Simulation summary

GaAl3P4 in #215, Ru_i center, atomically ordered alloy
functional: HSE06
remark: a lower state may be missing; this method missed its lab check on levels
emission bandwidth at 300 K for hole capture by a center of charge 0: 0.28 eV

amorphous In-Zn oxide (In:Zn = 1:3), In atom (bonded to 4 O; 3.71 Å from the defect) at interstitial H (charge -1; as H on metal; nearest metals Zn at 1.6 Å, Zn at 1.7 Å, Zn at 2.8 Å, Zn at 3.1 Å and Zn at 3.2 Å)
functional: r²SCAN
remark: not checked against measurements; a learned potential made the glass; usually not the lowest form at this charge; includes a lasting rearrangement of the glass; without the cell's charged background, about 0.2 eV higher per unit of positive charge; with the core hole its sign may differ
initial-state In 1s binding energy relative to the average for indium in the defect-free film: 0.39 eV
initial-state In 1s core-level binding energy shift relative to the same atom in the defect-free structure: 0.14 eV